Simulation summary

Q: What does r2SCAN give for AgCuGeSe$_{3}$ (space group Cc)?
A: The G-modulus is 21 GPa and the E is 56 GPa.

Task: estimate the r²SCAN+rVV10 result for Bi$_{2}$Mg$_{4}$O$_{9}$ (space group P-3c1).
Answer: bulk elastic modulus 144 GPa

Task: estimate the HSE06 result for AgAsO$_{2}$ (space group C2).
Answer: calculated E$_{g}$ 3.73 eV

Task: estimate the r2SCAN result for the (210) surface of Sc2MgGe2 (space group P4/mbm).
Answer: surface energy per unit area 1.42 J m⁻²

Task: estimate the r²SCAN+rVV10 result for Li2CdSiTe4 (space group I-42m).
Answer: crystal density 4.59 g/cc, energy above the convex hull of competing phases 11 meV/atom and cohesive energy 3.01 eV per atom

Q: What does r2SCAN give for CsAu3S2 (space group P-3m1)?
A: The calculated direct band gap is 2.54 eV.

Q: What does RPBE give for the (100) surface of Al5Se8 (space group F-43m)?
A: The hydrogen adsorption energy calculated with the RPBE functional is -0.311 eV.

Task: estimate the r2SCAN result for NaCa$_{2}$Si$_{3}$O$_{8}$(OH) (space group P-1).
Answer: calculated volume deformation potential a$_{V}$ of the bandgap -5.16 eV, band gap pressure coefficient 56.7 meV per GPa and calculated volume deformation potential of the minimum direct band gap -5.09 eV

Q: What does r2SCAN give for Tb$_{2}$Ni$_{2}$In (space group Cmmm)?
A: The lowest energy change on exchanging the positions of two dissimilar atoms is 2.18 eV.

Q: What does DD-RSH-CAM with spin-orbit coupling give for paraelectric BaAl$_{2}$O$_{4}$?
A: The calculated smallest vertical gap relative to the band gap E$_{g}$, both from DD-RSH-CAM is 0.15 eV.

Q: What does r2SCAN give for Ta4Nb3Pt (space group P4/mmm)?
A: The energy of hydrogen adsorption with the regularized-restored SCAN (r²SCAN) functional is -1.12 eV, the r²SCAN adsorption energy of OH is -2.232 eV and the r2SCAN adsorption energy of H relative to that of OH is 1.11 eV.

Q: What does r²SCAN+D4 give for Zr$_{5}$As$_{2}$Te$_{4}$ (space group C2/m)?
A: The G-modulus is 42 GPa and the E is 107 GPa.

Q: What does HSE06 give for Hg$_{2}$CdSe$_{2}$S (space group Cmc2$_{1}$)?
A: The calculated E$_{g}$ is 0.62 eV.

Q: What does r2SCAN give for a neutral Ti vacancy in BaTi$_{2}$O$_{5}$ (space group C2)?
A: The net magnetic moment of the vacancy supercell relative to the pristine supercell is 0.00 μ_B.

Task: estimate the r2SCAN result for NaBiTi$_{2}$O$_{6}$ (space group R3).
Answer: calculated E$_{g}$ 3.09 eV
In the lab, Na0.5Bi0.5TiO3 (alloy, R3c) shows an optical gap of 3.03 eV (ceramic, direct-gap Tauc plot, UV-visible Tauc plot).

Q: What does r2SCAN give for InSiS$_{3}$ (space group P-31m)?
A: The E$_{form}$ is -0.73 eV per atom.

Task: estimate the r2SCAN result for Zn$_{5}$In$_{2}$S$_{8}$(301) surface (space group I-4m2) (remark: may be polar).
Answer: surface energy per unit area 0.62 J m⁻²

Q: What does HSE06 give for Zr$_{5}$O$_{2}$N (space group C2/c)?
A: The calculated E$_{g}$ is 0.00 eV.

Q: What does BEEF-vdW give for Cu$_{3}$Ag (space group P4/nmm)?
A: The V/N is 14.0 A^3/atom.

Q: What does HSE06 give for NaBO$_{2}$ (space group R-3c)?
A: The calculated direct band gap is 6.07 eV.

Task: estimate the r2SCAN result for MnAu (space group P4/mmm).
Answer: G-modulus 38 GPa and E 104 GPa

Task: estimate the r²SCAN+U result for Bi$_{2}$FeO$_{6}$ (space group P4$_{2}$/mnm).
Answer: G-modulus 64 GPa and E 169 GPa

Task: estimate the r2SCAN result for double perovskite Sr$_{2}$CaIrO$_{6}$.
Answer: magnetic moment per atom 0.00 μ_B/atom

Task: estimate the r2SCAN result for CaMn(CO$_{3}$)$_{2}$ (space group R-3).
Answer: G-modulus 39 GPa and E 102 GPa